[DFT (LDA)] tetragonal ScMnPt₂ (I4/mmm, tetragonal): computed energy gap = 0.0 eV
[DFT-r2SCAN] monoclinic Cd₂Hg₂SeS₂Te (Pm, monoclinic): highest phonon frequency at q = 0 for the cell used in the calculation = 258.8 cm-1, energy of mixing ΔE_mix (reference states: Cd₂Hg₂Se₃Te and Cd₂Hg₂S₃Te, both in space group Pm) = 0.248 meV atom⁻¹
[vdW-DF3-opt2] orthorhombic HfIn₅ (Cmmm, orthorhombic): N(E) within ~0.2 eV of E_F = 0.578 states/eV per atom
[SG4] MgCaScIn (F-43m) (remark: without LO-TO splitting): highest optical phonon frequency at Γ = 231 cm-1
[DFT-PBEsol] orthorhombic La₂GaSi (Pmc2₁, orthorhombic): N(E) within ~0.2 eV of E_F = 0.959 states/eV per atom, G_VRH = 31.79 GPa, Young's modulus (Voigt–Reuss–Hill average) = 81.76 GPa, Poisson's ratio from the Hill-averaged bulk and shear moduli = 0.286, longitudinal sound velocity v_l (polycrystalline) = 4.179 km s⁻¹, transverse elastic wave velocity in the polycrystal = 2.288 km s⁻¹
[DFT-r2SCAN] V2Cr3 (I4/mmm), -1% biaxial strain in the (110) plane: out-of-plane strain normal to (110) = 1.142 %
[HSE06+D3(BJ)] triclinic W₂Mo₂Se₇S (P1, triclinic): computed energy gap = 1.2 eV
[DD-RSH-CAM] InAl3SbAs3 (P3m1), +3% biaxial strain in the (10-10) plane, other dimensions held: computed smallest direct gap = 0.798 eV
[DFT-r2SCAN] monoclinic Cu₂SiS₃, +1.2% uniaxial strain parallel to [001]: longest S–neighbour distance in the first coordination sphere = 2.326 Å, avg. transverse strain ε_T = -0.348 %
[SevenNet-l3i5 (machine-learned potential)] monoclinic ZnBi₂F₈ (C2/m, monoclinic): formation energy = -2.4 eV/atom
[r2SCAN+SOC] cubic ScVF₆ (Fm3̄m, cubic): magnetic moment per atom = 0.2 Bohr magnetons per atom
[DFT-PBEsol] rhombohedral KCd₂BO₃BrCl (R3, rhombohedral), fixed RbCd₂BO₃BrCl cell: computed energy gap = 2.5 eV